PET-OMAD-S+D3(BJ) (machine-learned potential) run on Mo₂S₃Se₅W₂ (P3m1), 8 GPa finished: average volume per atom = 16.4 A^3/atom
PET-OMat-S (machine-learned potential) run on O₂PbSTi (P4/mmm), 2.5 GPa finished: average volume per atom = 15.4 A^3/atom
GFN1-xTB (tight binding) run on ordered In₀.₂Ga₀.₈As (Imm2) finished: average volume per atom = 24.2 A^3/atom
rigid-ion Morse (force field) run on MgO₆Sn₂Zn (R3), -1% biaxial strain parallel to (0001) finished: average volume per atom = 11.2 A^3/atom